Simulation summary

Q: What does ωB97X-D3(BJ) give for the reactant-side complex (gas-phase ligand exchange, AlH(CH₃)₂ + AlI₃ → Al(CH₃)₂I + AlHI₂) (singlet)?
A: The Al–H separation for the bond that undergoes scission in the reaction is 1.58 Å, the Mayer bond order (MBO) of the Al–H bond cleaved during the reaction is 0.97, the Al–I separation for the bond that undergoes scission in the reaction is 2.59 Å, the Mayer bond order (MBO) of the Al–I bond cleaved during the reaction is 0.75, the r(Al–I) for the bond made in the reaction is 2.64 Å and the MBO(Al–I) for the bond formed during the reaction is 0.61.

Task: estimate the ωB97X-D3(BJ) result for the exchange reaction Al(C₂H₅)₃(g) + Si₂H₆(g) → AlH(C₂H₅)₂(g) + CH₃CH₂SiH₂SiH₃(g).
Answer: Al-H bond length in the first product (bond formed by the reaction) 1.60 Å, Al–H Mayer bond order in the first product (new bond) 0.95, Hirshfeld stockholder charge on the first product's aluminum atom 0.54 e, d(Si–C) of the new bond in the second product 1.88 Å, MBO of the newly formed Si–C bond in product 2 1.07 and Si Hirshfeld charge (reaction site, product 2) 0.23 e

Q: What does ωB97X-D3(BJ) give for gaseous AlHMe⁻ (singlet, anion of: hydrido(methyl)aluminium)?
A: The Al(center)–H(ligand) distance is 1.701 Å, the aluminum–carbon distance is 2.052 Å and the C–Al–H angle is 96 degrees.

Q: What does ωB97X-D3(BJ) give for gaseous AlH2(nBu)⁺ (doublet, cation of: butyldihydridoaluminium)?
A: The Al(center)–H(ligand) distance is 1.559 Å, the Al(center)–C(ligand) distance is 2.236 Å, the minimum C-Al-H angle is 105 degrees, the maximum bond angle θ(C-Al-H) is 106 degrees and the H–Al–H interatomic angle is 141 degrees.

Q: What does ωB97X-D3(BJ) give for the transition state of the gas-phase ligand exchange MoH2Cp2 + AlCl3 → MoHCp2Cl + AlHCl2 (singlet path)?
A: The incipient Al–H bond distance is 1.59 Å and the Mayer bond order of the developing aluminum–hydrogen bond is 0.74.

Q: What does PBE0-D3(BJ) give for gaseous AlH2(OSiMe3)?
A: The Al-H bond length (central atom to ligand) is 1.579 Å, the Al-O bond length (central atom to ligand) is 1.676 Å, the intrinsic atomic orbital partial charge on the central aluminum is 0.99 e and the Q_Bader of the central Al is 2.32 e.

Q: What does ωB97X-D3(BJ) give for the formation of Al(CH₃)₂ and CH₄ from AlH(CH₃)₂ and CH₃ via gas-phase abstraction?
A: The length of the reacting Al–H bond in the first reactant is 1.59 Å, the first-reactant Mayer bond order for the Al–H bond that undergoes reaction is 0.94 and the Hirshfeld stockholder charge of the first reactant's aluminum atom is 0.55 e.

Task: estimate the ωB97X-D3(BJ) result for gaseous AlH(SH) (name: hydrido(sulfanyl)aluminium).
Answer: Al(center)–H(ligand) distance 1.595 Å, aluminum–sulfur distance 2.187 Å and H–Al–S angle 114 degrees

Q: What does ωB97X-D3(BJ) give for gaseous AlH(iPr)⁺ (singlet, cation of: hydrido(isopropyl)aluminium)?
A: The Al(center)–H(ligand) distance is 1.558 Å, the Al(center)–C(ligand) distance is 1.929 Å and the C–Al–H angle is 178 degrees.

Q: What does ωB97X-D3(BJ) give for the transition state of the gas-phase ligand exchange MoH2Cp2 + Al(CH3)2Cl → MoHCp2Cl + AlH(CH3)2 (singlet path)?
A: The incipient Al–H bond distance is 1.63 Å and the Mayer bond order of the developing aluminum–hydrogen bond is 0.70.

Task: estimate the ωB97X-D3(BJ) result for the gas-phase exchange reaction of nickel acetylacetonate, Ni(acac)2, with AlH₃ yielding NiH(acac) and AlH₂(acac) (acac: acetylacetonate).
Answer: bond distance d(Al–H) (reactant 2, reacting bond) 1.59 Å, Mayer's bond order for the reacting aluminum-hydrogen bond in the second-listed reactant 0.95 and Hirshfeld (stockholder) charge of aluminum in the second reactant 0.49 e

Q: What does PBE0-D3(BJ) give for gaseous AlH2(SiH3)?
A: The Al-H bond length (central atom to ligand) is 1.588 Å, the Al-Si bond length (central atom to ligand) is 2.456 Å, the intrinsic atomic orbital partial charge on the central aluminum is 0.59 e and the Q_Bader of the central Al is 2.12 e.

Q: What does ωB97X-D3(BJ) give for the exchange reaction AlCl₃(g) + AlH₃(g) → AlHCl₂(g) + AlH₂Cl(g)?
A: The Al-H bond length in the first product (bond formed by the reaction) is 1.56 Å, the Al–H Mayer bond order in the first product (new bond) is 0.96, the Hirshfeld stockholder charge on the first product's aluminum atom is 0.54 e, the d(Al–Cl) of the new bond in the second product is 2.10 Å, the MBO of the newly formed Al–Cl bond in product 2 is 1.18 and the Hirshfeld partial charge q(Al) in the second product is 0.52 e.

Task: estimate the ωB97X-D3(BJ) result for gaseous AlHMeCl⁺ (doublet, cation of: chlorohydrido(methyl)aluminium).
Answer: Al(center)–H(ligand) distance 1.556 Å, aluminum–carbon distance 2.239 Å, aluminum–chlorine distance 2.022 Å, C–Al–Cl angle 108 degrees, C–Al–H angle 104 degrees and Cl–Al–H angle 148 degrees